Calculated properties

With r2SCAN, we obtain for As1 Ga4 P1 Sb2 (space group Amm2) a lowest zone-centre optic mode frequency (negative when imaginary) of 49.62 1/cm, a directionally averaged lattice thermal conductivity κL at 300 K of 22.65 W/(m K) and an average lattice thermal conductivity of the isotopically pure crystal at 300 K of 23.13 W/(m K). Calculations on Cs1 N2 (space group I4/mmm) with HSE06 yield an electronic DOS in a window of about ±0.2 eV centered on the Fermi energy of 0.535 states/eV per atom and a mean Fermi speed of 4.601 10⁵ m/s.